crystal; symmetry; functional; remark; energy of mixing from Cd2MnI6 and Cd2MnCl6 in the P-31m structure [meV/atom]
Cd2MnI2Cl4; C2/m; optB86b-vdW; doubtful: it includes the strain energy of another functional's geometry; 9.368